Al2NP (P3m1), +2.4% uniaxial strain along [1-100] / PBEsol / volume: 15.1 Å³ per atom